Computed values

tetragonal VNiPt2 intermetallic (space group I4/mmm)
functional: r2SCAN meta-GGA
maximum on-site magnetic moment: 1.05 Bohr magnetons
magnetization: 0.00 T
magnitude of the spin polarization at the Fermi level: 0.00 %
energy change from FM to the most stable non-FM ordering: -25 meV per magnetic atom

NiTe2 (space group Pnnm)
functional: r2SCAN+rVV10
remark: the crystal is unstable
negative of the reaction energy (−ΔE_r) with solid S: 0.48 eV per S atom

NiVTe2 (space group Pmna), (010) surface
functional: r2SCAN+rVV10
WF: 4.7 eV

orthorhombic terbium titanium tantalum nitride TbTiTaN4 (space group Pnma)
functional: r2SCAN meta-GGA
remark: 4f levels left out
calculated E_g^dir: 0.59 eV

tetragonal CdAlGeAs3 (space group I-4)
functional: r2SCAN+rVV10
ρ: 5.01 g/cm³
E_compound − E_competing phases: 9 meV/atom
cohesion energy: 3.33 eV atom⁻¹

trigonal NaIn4Bi3 intermetallic (space group P-3m1)
functional: r2SCAN+rVV10
net spin moment: 0.0 Bohr magnetons per atom

tetragonal Mn4Ir3Al4 intermetallic (space group P4/mmm)
functional: r2SCAN meta-GGA
net spin moment: 0.1 Bohr magnetons per atom

hexagonal niobium vanadium nitride Nb3VN4 (space group P63/mmc)
functional: r2SCAN meta-GGA
ρ: 7.64 g/cm³
cohesion energy: 6.69 eV atom⁻¹
electronic DOS g(E_F): 0.073 per eV per atom

tetragonal Al2GeSb2 (space group P-421m)
functional: r2SCAN+rVV10
net spin moment: 0.0 Bohr magnetons per atom

rhombohedral manganese gold antimonide Mn2Au3Sb3 (space group R3m)
functional: r2SCAN+rVV10
maximum on-site magnetic moment: 4.27 Bohr magnetons
magnetization: 0.54 T
magnitude of the spin polarization at the Fermi level: 5 %
energy change from FM to the most stable non-FM ordering: 13 meV per magnetic atom

orthorhombic ZrFe intermetallic (space group Cmcm)
functional: r2SCAN meta-GGA
average volume per atom: 18 Å^3/atom

monoclinic yttrium zirconium oxide Y2Zr4O11 (space group Cm)
functional: HSE06 hybrid DFT
calculated band gap: 5.6 eV

BaAuInO4 (space group C2/c)
functional: r2SCAN meta-GGA
average volume per atom: 16 Å^3/atom

CuAl2Sn2P5 (space group P1)
functional: r2SCAN+rVV10
ρ: 3.93 g/cm³
E_compound − E_competing phases: 6 meV/atom
cohesion energy: 3.99 eV atom⁻¹

Sr2ZnCoO4 (space group Cmc21)
functional: r2SCAN+U
ρ: 5.15 g/cm³
E_compound − E_competing phases: 98 meV/atom

trigonal Ti3S4F (space group P-3c1)
functional: r2SCAN+rVV10
ΔH_f: -1.9 eV atom⁻¹

orthorhombic lanthanum terbium titanium oxide La2TbTiO6 (space group Pmc21)
functional: PET-OMat, harmonic, on a structure that the potential relaxed and DFT didn't
lowest Γ-point optical phonon frequency from a machine-learned potential (negative if imaginary): 30 cm⁻¹
highest Γ-point phonon frequency without LO-TO splitting (machine-learning potential): 644 cm⁻¹
lowest cell-doubling zone-boundary phonon frequency (MLIP, imaginary modes shown as negative): 15 cm⁻¹
frequency of the most unstable phonon mode with a machine-learned interatomic potential (negative, or 0 if all modes are stable): 0 cm⁻¹
highest phonon wavenumber calculated with a machine-learning force field: 662 cm⁻¹
⟨ω_ph⟩ (ML potential): 267 cm⁻¹

CoSbF6 (space group P-1)
functional: r2SCAN+U+rVV10
ρ: 4.33 g/cm³
E_compound − E_competing phases: 40 meV/atom

triclinic zinc tin phosphide Zn3Sn3P4 (space group P-1)
functional: r2SCAN+rVV10
average volume per atom: 23 Å^3/atom

Mn2GeTaSe6 (space group Pm)
functional: r2SCAN+rVV10
net spin moment: 0.0 Bohr magnetons per atom

orthorhombic calcium molybdenum oxide CaMoO3 (space group Pbcm)
functional: r2SCAN+rVV10
ΔH_f: -2.7 eV atom⁻¹
experiment: CaMoO3 (Pnma): formation enthalpy -296 kcal/mol (298 K)

rhombohedral CdInSbTe (space group R3m)
functional: r2SCAN+rVV10
calculated band gap: 0.0 eV

orthorhombic BaHfAg4 intermetallic (space group Cmmm)
functional: r2SCAN meta-GGA
ΔH_f: -0.1 eV atom⁻¹

orthorhombic nickel palladium telluride Ni3Pd5Te (space group Amm2)
functional: r2SCAN meta-GGA
calculated band gap: 0.0 eV